Calculated properties

tetragonal Tl2V5O13 in I4mm by HSE06 -> calculated electronic band gap 2.56 eV
monoclinic K2ZnBr4 in P2_1 by HSE06 -> calculated electronic band gap 5.03 eV
orthorhombic La6RhZn5 in Immm by r²SCAN -> calculated electronic band gap 0.00 eV
monoclinic NaErCl4 in P2/c by r2SCAN+rVV10 (remark: 4f levels left out) -> calculated electronic band gap 5.36 eV
orthorhombic Mg5Au6Ge in Cmmm by HSE06 -> calculated electronic band gap 0.00 eV
Pt2ZnAl in P4/mmm by r²SCAN -> calculated electronic band gap 0.00 eV
hexagonal V3Sb2S6 in P6_3/mcm by HSE06 -> calculated electronic band gap 0.00 eV
tetragonal ScIrAu2 in P4/mmm by HSE06 -> calculated electronic band gap 0.00 eV